First-principles data

Tl2CN2 [P-1] was studied in r2SCAN + spin-orbit coupling, where its SOC-induced valence-band spin splitting equals 0.00 meV, its valence-band spin-splitting strength α$_{v}$ equals 0.00 eV Å, its spin-orbit-induced spin splitting in the conduction band equals 0.00 meV and its spin-splitting coefficient α for conduction electrons equals 0.00 eV Å.
Within r2SCAN + spin-orbit coupling, H-form tetraphosphorus decaoxide is found to have a SOC-induced valence-band spin splitting of 4 meV and a spin-orbit-induced spin splitting in the conduction band of 0.00 meV.